Simulation summary

r²SCAN+rVV10 gives Cs₂AgP₃O₉ in R3 a magnetic moment per atom of 0.0 μB per atom.